Simulation summary

ordered GaAs₀.₈Sb₀.₂ in I-4, tetragonal, neutral antisite Ga on the Sb sublattice (Ga(Sb)), 40-site supercell
functional: r2SCAN meta-GGA
average outward displacement of the defect's nearest neighbors: -0.157 angstrom
largest displacement magnitude among host-lattice atoms: 0.158 angstrom

La₅GdPtMg₂ in Amm2, orthorhombic
functional: PET-OMat-S (machine-learned potential)
cell volume per atom: 31.9 Å³/atom

Sr₂AsI, film with its surfaces parallel to the (11-20) planes, slab thickness of about 9 Å, indexed in the ordered cell, As atoms nearest the surface replaced with N
functional: DFT (PBEsol)
mean nearest-neighbor separation: 2.714 angstrom
thickness between the outermost atoms: 6.722 angstrom
separation between a replacement atom and the closest atom in the rest of the thin film: 2.339 angstrom

ordered Hf₀.₇₅Ti₀.₂₅N in Cmmm, orthorhombic, neutral N-site vacancy (V(N)) (next to 5 Hf and 1 Ti), 32-atom cell, μ_i = μ_i(pure element)
functional: PET-OMat-S (machine-learned potential)
energy of formation: 3.44 eV

WPt₂Ni in I4/mmm, tetragonal
functional: MACE-MPA-0 (machine-learned potential)
lowest zone-centre optic mode frequency (negative when imaginary): 120.4 cm⁻¹

SiO₂ in C2/c, monoclinic, vanadium on the Si site (site 1 of 2), with 16.7% vanadium
functional: TASK
net μ_spin per cell: 1 μB
maximum site-projected spin moment: 1.006 μB

Y₄SbBi₃ in P2/c, monoclinic
functional: r2SCAN meta-GGA
formation enthalpy: -1.21 eV/atom

Ti₂Co₆B in Fm-3m, cubic, Ru on the Co site (Ru(Co)), substitution level 1/24
functional: DFT (PBEsol)
substitutional energy: 0.25 eV